DFT results

2×1-reconstructed clean Ge(001), reaction In (adatom) + Ge (top layer) → In (top layer) + Ge (adatom) (an adatom's exchange into the top layer), 2.56 nm² cell by HSE06-D3(BJ)//r2SCAN+rVV10 (remark: not checked against measurements) => E_rxn 0.44 eV
H-elimination step cyclo[CH(CH₂CH₃)CH₂CH₂CH₂CH₂]* → cyclo[C(CH₂CH₃)CH₂CH₂CH₂CH₂]* + H* on a CoSi₂(110) slab with Co/Si termination by optB88-vdW//rev-vdW-DF2 (remark: not checked against measurements) => reaction energy for separately adsorbed reactants and products 0.44 eV
reaction AlClF₂* → AlClF* + F* on Al-terminated D023-ZrAl₃(110) by rev-vdW-DF2 (remark: this method puts whole depositions too far uphill) => reaction energy for separately adsorbed reactants and products 0.26 eV
Si₂H₆* dissociation to 2 SiH₃* on Mo(321) pre-covered with 7.2 Cl atoms/nm², 1.11 nm² cell by RPBE//rev-vdW-DF2 (remark: not checked against measurements; the layer rearranges into a higher form than its reference, and a lower one may exist; an adsorbed state may be short-lived; it may split as it lands) => reaction energy for separately adsorbed reactants and products -2.76 eV
non-crystalline InGaZnO₄, reaction In-O + HF → In-F + H-O of one molecule with one In-O bond, at one 2.13 Å bond picked as typical, with the attacked In bonded to 6 O, and the leaving O to 1 Ga and 2 In at angles of 98° and 136° to the bond by PBE0-D3(BJ) on r2SCAN+rVV10 geometries (remark: the same calculation in r2SCAN+rVV10 missed its lab check on reaction energies; a learned potential made the glass; other bonds change too; the search is unsure in glasses with a metal; the molecule falls apart with no barrier; the attacked bond doesn't fully break) => product-state energy with the free molecule plus empty glass as the zero of energy (negative = more stable) -0.58 eV
a-SiC:H (42 at.% H, Si₄₀C₄₄H₆₀), reaction Si-H + H2S → Si-SH + H2 of one molecule with one Si-H bond, at one 1.5 Å bond picked for a low transition state, with the attacked Si bonded to 1 H and 3 C, and the leaving H to 1 Si by r2SCAN+rVV10 (remark: this method missed its lab check on reaction energies; the glass is a bond-switching model) => reaction energy E_rxn (w.r.t. the isolated molecule and bare glass, by-product outgassed, negative if downhill) -0.48 eV
the reaction Mo(C6H6)* → Mo* + C6H6* on Mo/Si-terminated tetragonal MoSi2(110) by RPBE//rev-vdW-DF2 (remark: this method puts whole depositions too far uphill) => reaction energy for separately adsorbed reactants and products 1.77 eV
reaction Ni(tmeda)Cl* + AlH(CH3)2Cl* → Ni(tmeda)(CH3)Cl* + AlH(CH3)Cl* on Al-terminated NiAl(100), tmeda: tetramethylethylenediamine by optB88-vdW//rev-vdW-DF2 (remark: this method puts whole depositions too far uphill; a bond is so stretched that an adsorbate may be little more than its pieces) => reaction energy for separately adsorbed reactants and products 0.75 eV
breakup of surface-bound Rh(PF₃) into surface-bound Rh and PF₃ fragments on (111)-oriented rhodium predosed with phosphorus to a surface density of 6.0 atoms/nm², 1.01 nm² cell by optB88-vdW//rev-vdW-DF2 (remark: this method puts whole depositions too far uphill; the surface itself rearranges) => reaction energy for separately adsorbed reactants and products -0.10 eV
the reaction HCOOH* → HCOO* + H* on Ru(0001) precovered with 1.3 (Cp) per nm², 1.59 nm² cell by rev-vdW-DF2 (remark: not checked against measurements) => reaction energy for separately adsorbed reactants and products -1.23 eV
the reaction cyclo[CH(SiH)CHCHCHCH]* → cyclo[CH(Si)CHCHCHCH]* + H* on Ni/Si-terminated NiSi(010) (axes b < a < c) by RPBE//rev-vdW-DF2 (remark: not checked against measurements) => reaction energy for separately adsorbed reactants and products 0.06 eV
otherwise Cl-passivated Ge(001)-2×1 surface, reaction I* + H* → HI(g) (recombinative desorption) at the two atoms of one dimer (Ge-I and Ge-H), 2.56 nm² cell by HSE06-D3(BJ)//r2SCAN+rVV10 with a ωB97M-V cluster correction (remark: not checked against measurements) => energy change of reaction, final state = separated products 2.35 eV
TaNI₃* dissociation into TaI₃* and N* on the N-terminated ε-TaN(101̄1) surface by optB88-vdW//rev-vdW-DF2 (remark: this method puts whole depositions too far uphill) => reaction energy for separately adsorbed reactants and products 0.63 eV
Ta(110) with 0.8 Br per nm² on its terrace, etch step *TaBr3 + *Br → TaBr4(g) (the Ta is an adatom, and takes Br from the terrace), 1.23 nm² cell by RPBE//r2SCAN+rVV10 (remark: not checked against measurements; the open-shell product is less sure) => ΔE_rxn including desorption of the products 3.57 eV, desorption energy of the gaseous product relative to its most stable adsorbed state found 3.08 eV
the reaction AlH(iPr-amd)* → AlH* + iPr-amd* on Al-terminated Ni2Al3(10-11), iPr-amd: N,N'-diisopropylacetamidinate by RPBE//rev-vdW-DF2 (remark: this method puts whole depositions too far uphill) => reaction energy for separately adsorbed reactants and products -0.63 eV
elementary step Si₃H₈(ads) → SiH₃SiH₂SiH₂(ads) + H(ads) on CH₂CHCH₂-precovered (2.9 nm⁻²) δ-Ni₂Si(100) with Ni termination, indexed in the b < a < c setting, 1.05 nm² cell by RPBE//rev-vdW-DF2 (remark: not checked against measurements; the layer rearranges into a higher form than its reference, and a lower one may exist; an adsorbate has partly split; it may split as it lands) => reaction energy for separately adsorbed reactants and products -0.06 eV
pristine rutile TiO₂(110), etch step *Ti + *OH + HF(g) → *Ti-F + H2O(g) (HF turning OH into H2O; once the site has reacted with 1 HF), 1.15 nm² cell by r2SCAN+rVV10 (remark: not checked against measurements; sensitive to the slab's thickness) => overall reaction energy, separated reactants to separated products 0.56 eV, lowest reaction energy found among the sites, separated reactants to separated products -0.33 eV, energy change from the separated reactants to the products as adsorbed, desorption not included -1.19 eV
elementary step Zr(CH₃)₂(ads) + H(ads) → Zr(CH₃)(ads) + CH₄(ads) on Si-terminated ZrSi₂(021) with axes c < a < b by rev-vdW-DF2 (remark: this method puts whole depositions too far uphill) => reaction energy for separately adsorbed reactants and products 0.09 eV
hfac* + CH₃OH* → Hhfac* + CH₃O* on Ir(211), Hhfac: hexafluoroacetylacetone (enol), hfac: hexafluoroacetylacetonate by RPBE//rev-vdW-DF2 (remark: not checked against measurements) => reaction energy for separately adsorbed reactants and products -0.14 eV
a-Si₃N₄ with 4.3 NH₂/nm² and 4.3 NH/nm², etch step (*N)SiF3 + HF(g) → *NH + SiF4(g) (HF breaking the last Si-N back bond, with a neighbouring group of the surface as the proton's relay; once the site has reacted with 2 HF), at the Si that starts bonded to F at 1.58, F at 1.58, F at 1.58 and N at 1.67 Å, whose 1.67 Å bond breaks, 1.16 nm² cell by rev-vdW-DF2//r2SCAN+rVV10 (remark: not checked against measurements; its edge-sharing tetrahedra may be unusually reactive; one patch of a glass that a learned potential made; one site of one small amorphous model; the surface is metastable, as it has a lower form) => overall reaction energy (isolated reactants to isolated products) 0.07 eV
CH₃CCH* → CH₂CCH* + H* on Al/Cu-terminated θ-CuAl₂(101) by RPBE//rev-vdW-DF2 (remark: not checked against measurements) => reaction energy for separately adsorbed reactants and products 0.57 eV
amorphous Y2Si2O7, reaction Si-O + HF → Si-F + H-O of one molecule with one Si-O bond, at one 1.67 Å bond picked as typical, with the attacked Si bonded to 4 O, and the leaving O to 2 Si at an angle of 123° to the bond by rev-vdW-DF2 on r2SCAN+rVV10 geometries (remark: the same calculation in r2SCAN+rVV10 missed its lab check on reaction energies; a learned potential made the glass; other bonds change too; the search is unsure in glasses with a metal) => product-state energy with the free molecule plus empty glass as the zero of energy (negative = more stable) 0.33 eV
Cl-terminated Si(100)-(2×1), one Cl per dimer atom, etch step (*Si)2(*SiCl)SnCl + Cl(g) → Sn-Cl-Si, with the radical bridging the two atoms whose bond has parted (Cl• breaking the Sn-Si back bond, from the Sn side; Sn in place of the reacting Si atom), 1.18 nm² cell by RPBE//r2SCAN+rVV10 (remark: not checked against measurements; other bonds change too; without the halogen atom's spin-orbit coupling) => product energy with respect to the separated reactants -0.75 eV
SiBr₂Cl* dissociation to SiBrCl* + Br* over Si-terminated HfSi(210) (lattice constants b < c < a) by r2SCAN+rVV10//rev-vdW-DF2 (remark: not checked against measurements) => reaction energy for separately adsorbed reactants and products -0.30 eV
CH₂CHC* → CHCHC* + H* on Al/Cu-terminated η2-CuAl(001) (axes b < c < a) by optB88-vdW//rev-vdW-DF2 (remark: not checked against measurements) => reaction energy for separately adsorbed reactants and products 0.49 eV
dissociation of cyclic CH(SiCl₃)CHCHCHCH* into (Cp)* + SiCl₃* on Si/Ti-terminated Ti₅Si₃(0001) by optB88-vdW//rev-vdW-DF2 (remark: not checked against measurements; the program warned about an electronic state) => reaction energy for separately adsorbed reactants and products -2.51 eV
AlN(10-10), with one OH on each top Al and one H on each top N, etch step *Al + *NH + HF(g) + H2O(g) → *Al-F + *NH-H + H2O(g) (HF splitting its H-F bond over Al and NH, with H2O as the proton's relay), 0.93 nm² cell by RPBE//r2SCAN+rVV10 (remark: not checked against measurements; other bonds change too; the surface is metastable, as it has a lower form) => overall reaction energy (isolated reactants to isolated products) -0.20 eV
the reaction SiH3CH3* → SiH2CH3* + H* on Ru/Si-terminated CsCl-type RuSi(110) precovered with 8.2 CH3 per nm², 0.97 nm² cell by r2SCAN+rVV10//rev-vdW-DF2 (remark: not checked against measurements; the surface itself rearranges; the layer rearranges into a higher form than its reference, and a lower one may exist) => reaction energy for separately adsorbed reactants and products -0.48 eV
surface step OC(O)CHC(O)O* + O* → OC(O)CC(O)O* + OH* on the (111) face of platinum by r2SCAN+rVV10//rev-vdW-DF2 (remark: not checked against measurements) => reaction energy for separately adsorbed reactants and products 0.29 eV
AlH(CH₃)₂(ads) → AlH(CH₃)(ads) + CH₃(ads) on RuAl(100) (Al termination, Ru precoverage 22.3 nm⁻²), 1.07 nm² cell by rev-vdW-DF2 (remark: this method puts whole depositions too far uphill; a bond is so stretched that an adsorbate may be little more than its pieces; the program warned about an electronic state; an adsorbed state may be short-lived; it may split as it lands; the surface itself rearranges; the layer rearranges into a lower form than its reference; the layer has a lower arrangement that the search missed; the layer is metastable) => reaction energy for separately adsorbed reactants and products -0.59 eV
Hf(NH₂)Br₂(a) → HfBr₂(a) + NH₂(a), HfN(100), Hf/N termination by RPBE//rev-vdW-DF2 (remark: this method puts whole depositions too far uphill) => reaction energy for separately adsorbed reactants and products 0.50 eV
amorphous Al2SiO5, reaction Al-O + NH3 → Al-NH2 + H-O of one molecule with one Al-O bond, at one 1.7 Å bond picked for a low transition state, with the attacked Al bonded to 4 O, and the leaving O to 2 Al at an angle of 126° to the bond by rev-vdW-DF2 on r2SCAN+rVV10 geometries (remark: the same calculation in r2SCAN+rVV10 missed its lab check on reaction energies; a learned potential made the glass; other bonds change too; the search is unsure in glasses with a metal; the attacked bond doesn't fully break) => product-state energy with the free molecule plus empty glass as the zero of energy (negative = more stable) -0.66 eV